DFT results

Sr₂Au₄AgZn₃ (C222, no. 21) by HSE12s → density of states N(E) averaged over approximately EF ± 0.4 eV 0.335 states/eV per atom
Pt₂Si₃ (P6₃/mmc, no. 194), silicon-site tungsten (W_Si) (4-fold site), 1/18 substitution by DFT (PBEsol) → density of states N(E) averaged over approximately EF ± 0.4 eV 0.329 states/eV per atom
Ba₂Al₄Si₃Ge (P-4m2, no. 115), neutral silicon vacancy (V_Si) (5-fold site), 30-atom simulation cell by r2SCAN meta-GGA → density of states N(E) averaged over approximately EF ± 0.4 eV 0.347 states/eV per atom
La3Rh2Pt7 (C2/m) by HSE06 hybrid DFT → density of states N(E) averaged over approximately EF ± 0.4 eV 0.520 states/eV per atom
Ti2C (Pnma) by r²SCAN+D3(BJ)-ATM → density of states N(E) averaged over approximately EF ± 0.4 eV 0.637 states/eV per atom
Nb2AlC MAX phase (P63/mmc), Pt substituting for Al, 1 in 8 by HSE06 hybrid DFT → density of states N(E) averaged over approximately EF ± 0.4 eV 0.327 states/eV per atom
Hf₆CN₅ (R-3, no. 148), nitrogen-site phosphorus (P_N) (site 1 of 3), 1/20 substitution by HSE06 hybrid DFT → density of states N(E) averaged over approximately EF ± 0.4 eV 0.170 states/eV per atom
CaGa4 (I4/mmm), Na substituting for Ca, 1 in 9 by DFT (PBEsol) (remark: doubtful) → density of states N(E) averaged over approximately EF ± 0.4 eV 0.259 states/eV per atom